DFT-r2SCAN gives Be6BN4 [P-3m1] an E_form of -0.90 eV/atom.